compound & symmetry & case & theory & remark & result \\
\hline
NiMnO2F2 & P2/c & (100) surface, ending in half a plane of F over half a plane of Ni, half a plane of F and O, from the bulk band edges & HSE06 & - & ionization energy 9.18 eV \\
ordered PbZr0.75Ti0.25O3 & Pm & (010) surface, outermost layer a half layer of O, subsurface PbTiO, from the bulk band edges & r2SCAN & - & electron affinity 3.19 eV \\
hexagonal boron nitride & - & Mg_B–Mg_B pair & PBE0 & Mg_B–Mg_B can rearrange into a lower defect & binding energy (positive if they attract) (Mg_B(0) + Mg_B(0) → Mg_B–Mg_B(0)) 2.85 eV; binding energy (positive if they attract) (Mg_B(-1) + Mg_B(-1) → Mg_B–Mg_B(-2)) 0.54 eV \\
Al1 Au4 & P2_13 & (100) surface, outermost layer Au, subsurface Au, Au and Al & r2SCAN & - & outer atoms move out from slab middle (Au) -1.11 Å \\
Mg2CdO3 & P-3m1 & Cd vacancy & r²SCAN with HSE06 band edges & - & emission width at 300 K (electron capture at charge -1) 0.62 eV \\
Ga3 Pd1 Ru2 & Cmmm & (010) surface, outermost layer Ga, subsurface Ru & r2SCAN & - & outer atoms move out from slab middle (Ga) 0.08 Å \\
Nb3 Sc2 Si4 & Pnma & (100) surface, outermost layer a half layer of Sc, subsurface Si & r2SCAN & - & tensile surface stress averaged over directions 1.2 N/m \\
LaZnSbO & P4/nmm & Sb vacancy, in the growth that favours it most & r²SCAN with HSE06 band edges & - & formation energy with Fermi level in mid gap 1.24 eV \\
Cr1 O9 Sr3 Ti2 & P-3m1 & - & r2SCAN & - & volume 11.7 Å³/atom \\
Pd1 Sn1 Y1 & P-62m & (0001) surface, outermost layer Y3Pd, subsurface Pd2Sn3 and, on the other side, outermost layer Pd2Sn3, subsurface Y3Pd & r2SCAN & - & mean surface energy 1.43 J/m²; mean tensile surface stress averaged over directions 0.6 N/m \\
ordered Mg0.2Cd0.8Se & I-4 & Se_Cd & r²SCAN+rVV10 with HSE06 band edges & - & transition level above valence band (-1/-2) 1.76 eV; transition level below conduction band (-1/-2) 0.18 eV \\
TaPNCl7 & P21/c & neutral N vacancy, N-rich & r²SCAN+rVV10 & - & formation energy 1.66 eV \\
Cu2Ga2Te3S & C2 & Ga vacancy & r²SCAN+rVV10 with HSE06 band edges & further charges may be stable & unpaired electrons (charge -2) 1; unpaired electrons (charge -3) 0.00 \\
zinc-blende beryllium monosulfide & F-43m & Vac_Be, in the growth that favours it most & r²SCAN with HSE06 band edges & - & formation energy with Fermi level at valence band top (charge +2) 2.04 eV; formation energy with Fermi level at valence band top (charge -1) 3.46 eV; formation energy with Fermi level at valence band top (charge -2) 5.62 eV \\
K1 Nb1 S2 & P6_3/mmc & H_i, in the growth that favours it most & r²SCAN with HSE06 band edges & further charges may be stable & formation energy with Fermi level in mid gap 1.66 eV \\
Be2SnGeAs4 & I-4 & C on As's site, in the growth that favours it most & r²SCAN with HSE06 band edges & - & formation energy with Fermi level in mid gap 2.05 eV \\
A-lanthanum(III) oxide & - & N_O–Sr_La pair & PBE0 & - & binding energy (positive if they attract) (N_O(0) + Sr_La(-1) → N_O–Sr_La(-1)) -0.01 eV; binding energy (positive if they attract) (N_O(-1) + Sr_La(-1) → N_O–Sr_La(-2)) -0.22 eV \\
Ag1 F12 P2 & P-1 & - & r²SCAN+rVV10 & - & layer net moment 1 μB per formula unit; layer thickness between outermost nuclei 6.75 Å; layer spacing in the crystal 7.81 Å; shortest contact between layers 2.83 Å \\
wurtzstannite copper cadmium germanium sulfide & - & N_S, site 2a at 0 0.7 0.35 & HSE06 & further charges may be stable & transition level above valence band (0/-1) 0.55 eV; transition level below conduction band (0/-1) 1.13 eV \\
AgAlGe2O6 & C2/c & interstitial Ge, in equilibrium with the phases into which the crystal would decompose & r²SCAN with HSE06 band edges & further charges may be stable & formation energy with Fermi level in mid gap 6.18 eV \\
KPt2S3 & R-3m & Br on S's site & HSE06 & - & transition level above valence band (+1/0) 1.19 eV; transition level below conduction band (+1/0) 0.92 eV; transition level above valence band (0/-1) 1.83 eV; transition level below conduction band (0/-1) 0.29 eV \\
Ba6Ga2O & P21/c & (10-1) surface, ending in Ba over Ba and Ba & r2SCAN & - & outer atoms move out from slab middle (Ba) -0.04 Å \\
Zn0.5Mn0.5Se & F-43m & random mixed crystal & r2SCAN & - & mean nearest neighbour distances (Zn–Se) 2.46 Å; mean nearest neighbour distances (Mn–Se) 2.52 Å \\
anatase titanium(IV) oxide & I4_1/amd & Ga_Ti & r²SCAN with HSE06 band edges & - & unpaired electrons (charge +3) 0.00; unpaired electrons (charge +2) 1; unpaired electrons (charge +1) 0.00; unpaired electrons (charge -1) 0.00 \\